First-principles data

Compound; Space group; Case; Method; Result; experiment
Ga2O3; No. 147; spin polarisation off; r2SCAN+rVV10; "calculated density 5.76 g/cc; cohesive energy per atom 4.94 eV per atom"; "Ga2O3 (C2/m): cohesive energy 4.94 eV per atom (heats of formation); Ga2O3 (hexagonal): density 6440 kg/m³"
Mo5ReAsTe7; P-1; -; r2SCAN meta-GGA; "calculated density 7.52 g/cc; energy above the convex hull of competing phases 60 meV per atom; cohesive energy per atom 4.12 eV per atom; DOS at the Fermi level 0.42 per eV per atom"; -
BaSbTe2F; No. 129; -; vdW-DF3-opt2; "calculated density 5.82 g/cc; energy above the convex hull of competing phases 50 meV per atom"; -
Mo2MnC2; No. 63; -; r2SCAN meta-GGA; "calculated density 8.42 g/cc; energy above the convex hull of competing phases 134 meV per atom; cohesive energy per atom 5.94 eV per atom; DOS at the Fermi level 0.48 per eV per atom"; -
NiCu3Al4; No. 229; -; r2SCAN meta-GGA; "calculated density 5.91 g/cc; energy above the convex hull of competing phases 42 meV per atom; cohesive energy per atom 4.17 eV per atom; DOS at the Fermi level 0.20 per eV per atom"; -
ScGaS3; No. 36; -; r2SCAN meta-GGA; "calculated density 3.11 g/cc; energy above the convex hull of competing phases 9 meV per atom; cohesive energy per atom 4.64 eV per atom"; -
CsPd2Te3; No. 166; -; r2SCAN meta-GGA; "calculated density 5.97 g/cc; energy above the convex hull of competing phases -1 meV per atom; cohesive energy per atom 3.28 eV per atom"; -
Ac4Al3CrO12; No. 123; -; r2SCAN meta-GGA; "calculated density 8.75 g/cc; energy above the convex hull of competing phases 1 meV per atom; cohesive energy per atom 6.61 eV per atom"; -
La4W5ReO24; No. 1; spin polarisation off; HSE06 hybrid DFT; calculated density 6.47 g/cc; -
NaSiTe2; No. 114; -; DFT (PBEsol); "calculated density 3.90 g/cc; energy above the convex hull of competing phases 49 meV per atom"; -
PbIn2O4; Fd-3m; -; r2SCAN meta-GGA; "calculated density 7.80 g/cc; energy above the convex hull of competing phases 56 meV per atom; cohesive energy per atom 4.33 eV per atom"; -
BiAsO3; No. 14; -; r2SCAN+D4; "calculated density 6.55 g/cc; energy above the convex hull of competing phases 94 meV per atom"; -
RbHf2Zr2N5; R-3m; -; r2SCAN+rVV10; "calculated density 8.63 g/cc; energy above the convex hull of competing phases 16 meV per atom; cohesive energy per atom 6.79 eV per atom; DOS at the Fermi level 0.15 per eV per atom"; -
ScTi4N4; No. 12; -; r2SCAN meta-GGA; "calculated density 4.94 g/cc; energy above the convex hull of competing phases 24 meV per atom; cohesive energy per atom 6.49 eV per atom; DOS at the Fermi level 0.43 per eV per atom"; -
Mg11CdP4N4; No. 8; -; r2SCAN meta-GGA; "calculated density 3.16 g/cc; cohesive energy per atom 3.43 eV per atom"; -
Ta5Mo3AsSe15; No. 8; -; r2SCAN+rVV10; "calculated density 7.89 g/cc; energy above the convex hull of competing phases 38 meV per atom; cohesive energy per atom 5.12 eV per atom"; -